Relaxed structures from a DFT study of a CuInP2S6-type monolayer of CuSbP2Se6

They can include metastable forms, forms that only their symmetry keeps from distorting, and reference structures, such as a clean host or a free molecule. Many lattices were held, and may come from another functional.

A free-standing sheet (1 Cu, 2 P, 1 Sb and 6 Se atoms), relaxed in r2SCAN+rVV10 with the lattice free:
10
Lattice="5.6438 -3.2585 0 5.6438 3.2585 0 0 0 18" pbc="T T F"
Se 5.435 -1.171 7.223
Se 1.912 -0.863 7.223
Se 3.94 2.034 7.223
P 0 0 7.821
Sb 7.525 0 8.728
P 0 0 10.076
Cu 3.763 0 10.272
Se 7.415 -2.126 10.778
Se 9.422 0.967 10.778
Se 5.739 1.159 10.778

A free-standing sheet (1 Cu, 2 P, 1 Sb and 6 Se atoms), relaxed in r2SCAN+rVV10:
10
Lattice="5.6438 -3.2585 0 5.6438 3.2585 0 0 0 18" pbc="T T F"
Se 5.479 -1.147 7.296
Se 1.912 -0.913 7.296
Se 3.897 2.059 7.296
P 0 0 7.877
Cu 3.763 0 9
Sb 7.525 0 9
P 0 0 10.123
Se 3.897 -2.059 10.704
Se 1.912 0.913 10.704
Se 5.479 1.147 10.704

A free-standing sheet (1 Cu, 2 P, 1 Sb and 6 Se atoms), relaxed in r2SCAN+rVV10:
10
Lattice="5.6438 -3.2585 0 5.6438 3.2585 0 0 0 18" pbc="T T F"
Se 5.435 -1.17 7.227
Se 1.913 -0.862 7.228
Se 3.941 2.035 7.224
P 0 0 7.824
Sb 7.525 0 8.732
P 0 0 10.079
Cu 3.761 -0.001 10.272
Se 7.414 -2.127 10.781
Se 9.422 0.966 10.783
Se 5.739 1.158 10.78

A free-standing sheet (1 Cu, 2 P, 1 Sb and 6 Se atoms), relaxed in r2SCAN+rVV10 with the lattice free:
10
Lattice="5.6156 -3.2421 0 5.6156 3.2421 0 0 0 18" pbc="T T F"
Se 5.449 -1.135 7.288
Se 1.908 -0.91 7.288
Se 3.873 2.045 7.288
P 0 0 7.876
Cu 3.744 0 9
Sb 7.487 0 9
P 0 0 10.124
Se 3.873 -2.045 10.712
Se 1.908 0.91 10.712
Se 5.449 1.135 10.712

A free-standing sheet (1 Cu, 2 P, 1 Sb and 6 Se atoms), relaxed in r2SCAN+rVV10:
10
Lattice="5.6438 -3.2585 0 5.6438 3.2585 0 0 0 18" pbc="T T F"
Se 5.448 -1.274 7.129
Se 1.782 -0.994 7.216
Se 3.794 1.924 7.448
P 5.576 3.18 7.876
Cu 4.502 0 9
Sb 7.449 0 9
P 5.576 -3.18 10.124
Se 3.794 -1.924 10.552
Se 1.782 0.994 10.784
Se 5.448 1.274 10.871

A free-standing sheet (1 Cu, 2 P, 1 Sb and 6 Se atoms), relaxed in r2SCAN+rVV10:
10
Lattice="5.6438 -3.2585 0 5.6438 3.2585 0 0 0 18" pbc="T T F"
Se 5.552 -1.174 7.267
Se 1.94 -0.954 7.26
Se 3.941 2.034 7.313
P 0.036 -0.008 7.877
Cu 3.395 0 9
Sb 7.528 0 9
P 0.036 0.008 10.123
Se 3.941 -2.034 10.687
Se 1.94 0.954 10.74
Se 5.552 1.174 10.733

A free-standing sheet (1 Cu, 2 P, 1 Sb and 6 Se atoms), relaxed in r2SCAN+rVV10 while held at one point of the path of reversal:
10
Lattice="5.6438 -3.2585 0 5.6438 3.2585 0 0 0 18" pbc="T T F"
Se 5.446 -1.274 7.145
Se 1.784 -0.992 7.233
Se 3.795 1.922 7.464
P 5.576 3.179 7.892
Cu 4.504 -0.001 9.014
Sb 7.449 0 9.015
P 5.576 -3.179 10.14
Se 3.793 -1.925 10.568
Se 1.779 0.996 10.802
Se 5.449 1.273 10.886

A free-standing sheet (2 Cu, 4 P, 2 Sb and 12 Se atoms), relaxed in r2SCAN+rVV10:
20
Lattice="5.6438 -3.2585 0 11.2877 6.5169 0 0 0 18" pbc="T T F"
Se 9.582 5.531 6.847
Se 5.945 -1.164 6.881
Se 13.215 5.365 6.976
Se 11.033 1.954 7.35
P 0.086 0.007 7.524
Se 3.956 1.978 7.634
Se 7.734 2.486 7.798
Cu 4.027 -0.406 8.123
P 5.693 3.239 8.227
Sb 13.136 3.221 8.762
Sb 7.509 -0.047 9.238
P 5.602 -3.226 9.773
Cu 8.923 3.284 9.877
Se 3.93 -1.835 10.202
Se 11.023 4.415 10.366
P 11.251 0.077 10.476
Se 1.819 0.756 10.65
Se 9.327 1.093 11.024
Se 12.95 1.308 11.119
Se 5.643 1.288 11.153

A free-standing sheet (2 Cu, 4 P, 2 Sb and 12 Se atoms), relaxed in r2SCAN+rVV10:
20
Lattice="5.6438 -3.2585 0 11.2877 6.5169 0 0 0 18" pbc="T T F"
Se 5.435 -1.171 7.222
Se 1.912 -0.863 7.222
Se 3.94 2.034 7.222
Se 11.079 2.087 7.222
Se 7.556 2.395 7.222
Se 9.584 5.293 7.222
P 0 0 7.82
P 5.644 3.258 7.82
Sb 7.525 0 8.728
Sb 13.169 3.258 8.728
P 0 0 10.075
P 5.644 3.258 10.075
Cu 3.763 0 10.272
Cu 9.406 3.258 10.272
Se 7.415 -2.126 10.778
Se 9.422 0.967 10.778
Se 13.058 1.132 10.778
Se 5.739 1.159 10.778
Se 15.066 4.226 10.778
Se 11.383 4.417 10.778

A free-standing sheet (1 Cu, 2 P, 1 Sb and 6 Se atoms), relaxed in r2SCAN with the lattice free:
10
Lattice="5.6808 -3.2798 0 5.6808 3.2798 0 0 0 18" pbc="T T F"
Se 5.521 -1.193 7.245
Se 1.887 -0.905 7.245
Se 3.954 2.098 7.245
P 0 0 7.864
Sb 7.574 0 8.769
P 0 0 10.123
Cu 3.787 0 10.367
Se 7.459 -2.155 10.82
Se 9.498 0.977 10.82
Se 5.766 1.177 10.82

A free-standing sheet (1 Cu, 2 P, 1 Sb and 6 Se atoms), relaxed in r2SCAN:
10
Lattice="5.6808 -3.2798 0 5.6808 3.2798 0 0 0 18" pbc="T T F"
Se 5.521 -1.165 7.301
Se 1.912 -0.919 7.301
Se 3.929 2.084 7.301
P 0 0 7.878
Cu 3.787 0 9
Sb 7.574 0 9
P 0 0 10.122
Se 3.929 -2.084 10.699
Se 1.912 0.919 10.699
Se 5.521 1.165 10.699

A free-standing sheet (1 Cu, 2 P, 1 Sb and 6 Se atoms), relaxed in r2SCAN:
10
Lattice="5.6808 -3.2798 0 5.6808 3.2798 0 0 0 18" pbc="T T F"
Se 5.521 -1.192 7.218
Se 1.888 -0.904 7.219
Se 3.954 2.099 7.216
P 0 0 7.836
Sb 7.574 0 8.743
P 0 0 10.094
Cu 3.786 -0.001 10.328
Se 7.46 -2.157 10.791
Se 9.499 0.978 10.793
Se 5.764 1.176 10.79

A free-standing sheet (1 Cu, 2 P, 1 Sb and 6 Se atoms), relaxed in r2SCAN with the lattice free:
10
Lattice="5.6445 -3.2588 0 5.6445 3.2588 0 0 0 18" pbc="T T F"
Se 5.483 -1.149 7.291
Se 1.908 -0.915 7.291
Se 3.898 2.064 7.291
P 0 0 7.876
Cu 3.763 0 9
Sb 7.526 0 9
P 0 0 10.124
Se 3.898 -2.064 10.709
Se 1.908 0.915 10.709
Se 5.483 1.149 10.709

A free-standing sheet (1 Cu, 2 P, 1 Sb and 6 Se atoms), relaxed in r2SCAN:
10
Lattice="5.6808 -3.2798 0 5.6808 3.2798 0 0 0 18" pbc="T T F"
Se 5.49 -1.29 7.136
Se 1.771 -1.005 7.215
Se 3.824 1.947 7.451
P 5.609 3.2 7.877
Cu 4.557 0 9
Sb 7.501 0 9
P 5.609 -3.2 10.123
Se 3.824 -1.947 10.549
Se 1.771 1.005 10.785
Se 5.49 1.29 10.864

A free-standing sheet (1 Cu, 2 P, 1 Sb and 6 Se atoms), relaxed in r2SCAN:
10
Lattice="5.6808 -3.2798 0 5.6808 3.2798 0 0 0 18" pbc="T T F"
Se 5.613 -1.203 7.256
Se 1.944 -0.969 7.262
Se 3.974 2.056 7.324
P 0.04 -0.012 7.877
Cu 3.366 0 9
Sb 7.578 0 9
P 0.04 0.012 10.123
Se 3.974 -2.056 10.676
Se 1.944 0.969 10.738
Se 5.613 1.203 10.744

A free-standing sheet (1 Cu, 2 P, 1 Sb and 6 Se atoms), relaxed in r2SCAN while held at one point of the path of reversal:
10
Lattice="5.6808 -3.2798 0 5.6808 3.2798 0 0 0 18" pbc="T T F"
Se 5.488 -1.29 7.152
Se 1.773 -1.003 7.232
Se 3.826 1.945 7.467
P 5.609 3.2 7.893
Cu 4.557 0 9.014
Sb 7.503 0 9.015
P 5.608 -3.2 10.139
Se 3.822 -1.948 10.565
Se 1.768 1.007 10.804
Se 5.492 1.289 10.878

A free-standing sheet (2 Cu, 4 P, 2 Sb and 12 Se atoms), relaxed in r2SCAN:
20
Lattice="5.6808 -3.2798 0 11.3616 6.5596 0 0 0 18" pbc="T T F"
Se 13.185 5.433 7.007
Se 5.835 -1.167 7.065
Se 9.617 5.482 7.055
Se 9.519 -1.041 7.326
Se 11.136 2.078 7.375
Se 7.559 2.375 7.462
Cu 3.832 -0.083 7.632
P 11.374 6.542 7.727
P 11.363 0.018 8.02
Sb 13.288 3.242 8.871
Sb 7.526 0.009 9.129
P 5.696 -3.27 9.98
P 11.34 0.002 10.273
Cu 9.374 3.277 10.368
Se 3.958 -2.105 10.538
Se 1.913 0.843 10.624
Se 11.382 4.444 10.674
Se 5.62 1.23 10.945
Se 13.114 1.19 10.935
Se 9.474 1.016 10.993

A free-standing sheet (2 Cu, 4 P, 2 Sb and 12 Se atoms), relaxed in r2SCAN:
20
Lattice="5.6808 -3.2798 0 11.3616 6.5596 0 0 0 18" pbc="T T F"
Se 5.522 -1.193 7.213
Se 1.886 -0.906 7.213
Se 3.953 2.099 7.213
Se 11.203 2.086 7.213
Se 7.567 2.374 7.213
Se 9.634 5.379 7.213
P 0 0 7.833
P 5.681 3.28 7.833
Sb 7.574 0 8.739
Sb 13.255 3.28 8.739
P 0 0 10.091
P 5.681 3.28 10.091
Cu 3.787 0 10.325
Cu 9.468 3.28 10.325
Se 7.46 -2.156 10.788
Se 9.499 0.979 10.789
Se 13.141 1.124 10.788
Se 5.765 1.177 10.788
Se 15.18 4.259 10.789
Se 11.445 4.457 10.788

A free-standing sheet (1 Cu, 2 P, 1 Sb and 6 Se atoms), relaxed in PBEsol with the lattice free:
10
Lattice="5.5854 -3.2247 0 5.5854 3.2247 0 0 0 18" pbc="T T F"
Se 5.255 -1.118 7.318
Se 1.989 -0.767 7.318
Se 3.927 1.885 7.318
P 0 0 7.838
Sb 7.447 0 8.751
P 0 0 10.089
Cu 3.724 0 10.273
Se 7.347 -2.056 10.805
Se 9.278 0.942 10.805
Se 5.716 1.115 10.805

A free-standing sheet (1 Cu, 2 P, 1 Sb and 6 Se atoms), relaxed in PBEsol:
10
Lattice="5.5854 -3.2247 0 5.5854 3.2247 0 0 0 18" pbc="T T F"
Se 5.389 -1.1 7.306
Se 1.938 -0.892 7.306
Se 3.844 1.992 7.306
P 0 0 7.874
Cu 3.724 0 9
Sb 7.447 0 9
P 0 0 10.126
Se 3.844 -1.992 10.694
Se 1.938 0.892 10.694
Se 5.389 1.1 10.694

A free-standing sheet (1 Cu, 2 P, 1 Sb and 6 Se atoms), relaxed in PBEsol:
10
Lattice="5.5854 -3.2247 0 5.5854 3.2247 0 0 0 18" pbc="T T F"
Se 5.255 -1.116 7.262
Se 1.991 -0.765 7.263
Se 3.928 1.888 7.255
P 5.586 -3.224 7.78
Sb 7.448 -0.001 8.693
P 5.585 3.224 10.031
Cu 3.722 -0.002 10.216
Se 7.346 -2.057 10.747
Se 9.278 0.94 10.749
Se 5.715 1.113 10.745

A free-standing sheet (1 Cu, 2 P, 1 Sb and 6 Se atoms), relaxed in PBEsol with the lattice free:
10
Lattice="5.5807 -3.222 0 5.5807 3.222 0 0 0 18" pbc="T T F"
Se 5.384 -1.098 7.304
Se 1.938 -0.891 7.304
Se 3.84 1.989 7.304
P 0 0 7.874
Cu 3.72 0 9
Sb 7.441 0 9
P 0 0 10.126
Se 3.84 -1.989 10.696
Se 1.938 0.891 10.696
Se 5.384 1.098 10.696

A free-standing sheet (1 Cu, 2 P, 1 Sb and 6 Se atoms), relaxed in PBEsol:
10
Lattice="5.5854 -3.2247 0 5.5854 3.2247 0 0 0 18" pbc="T T F"
Se 5.372 -1.245 7.119
Se 1.818 -0.967 7.237
Se 3.735 1.849 7.463
P 5.515 3.136 7.876
Cu 4.446 0 9
Sb 7.356 0 9
P 5.515 -3.136 10.124
Se 3.735 -1.849 10.537
Se 1.818 0.967 10.763
Se 5.372 1.245 10.881

A free-standing sheet (1 Cu, 2 P, 1 Sb and 6 Se atoms), relaxed in PBEsol:
10
Lattice="5.5854 -3.2247 0 5.5854 3.2247 0 0 0 18" pbc="T T F"
Se 5.403 -1.093 7.322
Se 1.948 -0.901 7.291
Se 3.868 1.99 7.299
P 0.015 0.005 7.874
Cu 3.59 0 9
Sb 7.455 0 9
P 0.015 -0.005 10.126
Se 3.868 -1.99 10.701
Se 1.948 0.901 10.709
Se 5.403 1.093 10.678

A free-standing sheet (1 Cu, 2 P, 1 Sb and 6 Se atoms), relaxed in PBEsol while held at one point of the path of reversal:
10
Lattice="5.5854 -3.2247 0 5.5854 3.2247 0 0 0 18" pbc="T T F"
Se 5.372 -1.245 7.136
Se 1.818 -0.966 7.254
Se 3.736 1.849 7.48
P 5.515 3.136 7.892
Cu 4.447 -0.001 9.016
Sb 7.355 0 9.016
P 5.515 -3.136 10.141
Se 3.735 -1.85 10.554
Se 1.817 0.968 10.78
Se 5.373 1.245 10.897

A free-standing sheet (2 Cu, 4 P, 2 Sb and 12 Se atoms), relaxed in PBEsol:
20
Lattice="5.5854 -3.2247 0 11.1708 6.4495 0 0 0 18" pbc="T T F"
Se 5.923 -1.154 6.829
Se 9.469 5.438 6.851
Se 13.115 5.249 6.952
Se 10.868 1.98 7.391
P 0.111 -0.016 7.504
Se 3.898 1.946 7.627
Se 7.714 2.506 7.849
Cu 4.014 -0.415 8.064
P 5.628 3.217 8.248
Sb 13.016 3.161 8.788
Sb 7.401 -0.047 9.212
P 5.558 -3.192 9.752
Cu 8.804 3.269 9.936
Se 3.899 -1.74 10.151
Se 10.907 4.349 10.373
P 11.102 0.088 10.496
Se 1.866 0.728 10.609
Se 9.159 1.084 11.048
Se 5.56 1.245 11.149
Se 12.796 1.327 11.171

A free-standing sheet (2 Cu, 4 P, 2 Sb and 12 Se atoms), relaxed in PBEsol:
20
Lattice="5.5854 -3.2247 0 11.1708 6.4495 0 0 0 18" pbc="T T F"
Se 5.255 -1.118 7.256
Se 1.989 -0.767 7.256
Se 3.927 1.885 7.256
Se 10.84 2.106 7.256
Se 7.575 2.458 7.256
Se 9.512 5.11 7.256
P 0 0 7.777
P 5.585 3.225 7.777
Sb 7.447 0 8.689
Sb 13.033 3.225 8.689
P 0 0 10.028
P 5.585 3.225 10.028
Cu 3.724 0 10.212
Cu 9.309 3.225 10.212
Se 7.347 -2.056 10.744
Se 9.278 0.942 10.744
Se 5.716 1.115 10.744
Se 12.933 1.168 10.744
Se 14.864 4.166 10.744
Se 11.302 4.34 10.744

A free-standing sheet (1 Cu, 2 P, 1 Sb and 6 Se atoms), relaxed in LDA with the lattice free:
10
Lattice="5.5325 -3.1942 0 5.5325 3.1942 0 0 0 18" pbc="T T F"
Se 5.168 -1.094 7.339
Se 2.001 -0.734 7.339
Se 3.896 1.828 7.339
P 0 0 7.838
Sb 7.377 0 8.735
P 0 0 10.079
Cu 3.688 0 10.279
Se 7.284 -2.023 10.791
Se 9.175 0.931 10.791
Se 5.671 1.092 10.791

A free-standing sheet (1 Cu, 2 P, 1 Sb and 6 Se atoms), relaxed in LDA:
10
Lattice="5.5325 -3.1942 0 5.5325 3.1942 0 0 0 18" pbc="T T F"
Se 5.168 -1.092 7.279
Se 2.003 -0.732 7.28
Se 3.898 1.831 7.273
P 5.533 -3.193 7.776
Sb 7.378 -0.001 8.674
P 5.532 3.193 10.017
Cu 3.687 -0.002 10.219
Se 7.283 -2.024 10.73
Se 9.175 0.93 10.731
Se 5.67 1.09 10.728

A free-standing sheet (1 Cu, 2 P, 1 Sb and 6 Se atoms), relaxed in LDA with the lattice free:
10
Lattice="5.5321 -3.194 0 5.5321 3.194 0 0 0 18" pbc="T T F"
Se 5.32 -1.076 7.317
Se 1.94 -0.875 7.317
Se 3.804 1.952 7.317
P 0 0 7.877
Cu 3.688 0 9
Sb 7.376 0 9
P 0 0 10.123
Se 3.804 -1.952 10.683
Se 1.94 0.875 10.683
Se 5.32 1.076 10.683

A free-standing sheet (1 Cu, 2 P, 1 Sb and 6 Se atoms), relaxed in LDA:
10
Lattice="5.5325 -3.1942 0 5.5325 3.1942 0 0 0 18" pbc="T T F"
Se 5.301 -1.228 7.124
Se 1.826 -0.946 7.254
Se 3.695 1.807 7.477
P 5.463 3.104 7.879
Cu 4.406 0 9
Sb 7.284 0 9
P 5.463 -3.104 10.121
Se 3.695 -1.807 10.523
Se 1.826 0.946 10.746
Se 5.301 1.228 10.876

A free-standing sheet (1 Cu, 2 P, 1 Sb and 6 Se atoms), relaxed in LDA:
10
Lattice="5.5325 -3.1942 0 5.5325 3.1942 0 0 0 18" pbc="T T F"
Se 5.32 -1.081 7.31
Se 1.938 -0.875 7.319
Se 3.799 1.95 7.322
P 5.53 3.192 7.877
Cu 3.714 0 9
Sb 7.374 0 9
P 5.53 -3.192 10.123
Se 3.799 -1.95 10.678
Se 1.938 0.875 10.681
Se 5.32 1.081 10.69

A free-standing sheet (1 Cu, 2 P, 1 Sb and 6 Se atoms), relaxed in LDA while held at one point of the path of reversal:
10
Lattice="5.5325 -3.1942 0 5.5325 3.1942 0 0 0 18" pbc="T T F"
Se 5.301 -1.228 7.14
Se 1.826 -0.945 7.271
Se 3.696 1.806 7.494
P 5.462 3.104 7.896
Cu 4.408 0 9.016
Sb 7.283 0 9.016
P 5.462 -3.104 10.138
Se 3.695 -1.807 10.54
Se 1.825 0.946 10.763
Se 5.301 1.228 10.893

A free-standing sheet (2 Cu, 4 P, 2 Sb and 12 Se atoms), relaxed in LDA:
20
Lattice="5.5325 -3.1942 0 11.0651 6.3884 0 0 0 18" pbc="T T F"
Se 5.871 -1.152 6.82
Se 9.386 5.339 6.882
Se 13.012 5.178 6.958
Se 10.745 1.991 7.414
P 0.121 -0.033 7.507
Se 3.858 1.927 7.62
Se 7.666 2.514 7.876
Cu 3.98 -0.408 8.035
P 5.572 3.199 8.254
Sb 12.898 3.12 8.804
Sb 7.318 -0.047 9.196
P 5.517 -3.158 9.746
Cu 8.722 3.243 9.965
Se 3.877 -1.687 10.124
Se 10.804 4.305 10.38
P 10.976 0.088 10.493
Se 1.884 0.718 10.585
Se 9.043 1.081 11.042
Se 5.463 1.216 11.118
Se 12.665 1.314 11.18

A free-standing sheet (2 Cu, 4 P, 2 Sb and 12 Se atoms), relaxed in LDA:
20
Lattice="5.5325 -3.1942 0 11.0651 6.3884 0 0 0 18" pbc="T T F"
Se 5.168 -1.094 7.274
Se 2.001 -0.734 7.274
Se 3.896 1.828 7.274
Se 10.7 2.1 7.274
Se 7.534 2.46 7.274
Se 9.429 5.022 7.274
P 0 0 7.773
P 5.533 3.194 7.773
Sb 7.377 0 8.671
Sb 12.909 3.194 8.671
P 0 0 10.014
P 5.533 3.194 10.014
Cu 3.688 0 10.214
Cu 9.221 3.194 10.214
Se 7.284 -2.023 10.726
Se 9.175 0.931 10.726
Se 5.671 1.092 10.726
Se 12.817 1.171 10.726
Se 14.708 4.125 10.726
Se 11.204 4.286 10.726

A free-standing sheet (2 Cu, 4 P, 2 Sb and 12 Se atoms), loosely relaxed in r2SCAN+rVV10:
20
Lattice="5.6438 -3.2585 0 11.2877 6.5169 0 0 0 18" pbc="T T F"
Se 5.722 -1.147 7.034
Se 15.047 2.272 7.018
Se 13.043 5.451 7.03
Se 11.083 1.901 7.266
Se 4.048 1.852 7.559
Se 7.756 2.381 7.631
P 5.62 -3.23 7.657
P 5.732 3.178 8.091
Sb 13.05 3.337 8.83
Cu 4.748 -0.012 9.01
Cu 8.908 4.101 8.992
Sb 7.658 -0.068 9.169
P 16.824 3.29 9.909
P 5.687 3.25 10.343
Se 3.834 -1.872 10.369
Se 10.874 4.428 10.44
Se 1.755 0.77 10.733
Se 9.494 0.983 10.97
Se 5.739 1.129 10.982
Se 13.084 1.12 10.967

A free-standing sheet (2 Cu, 4 P, 2 Sb and 12 Se atoms), loosely relaxed in r2SCAN+rVV10:
20
Lattice="5.6438 -3.2585 0 11.2877 6.5169 0 0 0 18" pbc="T T F"
Se 5.781 -1.344 6.868
Se 9.456 5.317 6.984
Se 13.111 5.263 6.981
Se 11.003 1.775 7.368
Se 3.909 1.788 7.605
P 11.298 6.387 7.582
Se 7.668 2.252 7.7
Cu 3.926 -0.582 8.174
P 5.647 3.029 8.18
Sb 12.996 3.122 8.859
Cu 8.847 3.998 9.011
Sb 7.535 -0.181 9.28
P 11.174 6.436 9.846
Se 3.857 -1.941 10.255
P 5.612 3.111 10.423
Se 10.842 4.317 10.414
Se 1.746 0.609 10.73
Se 9.374 0.841 11.007
Se 12.985 1.097 10.982
Se 5.732 1.08 11.156
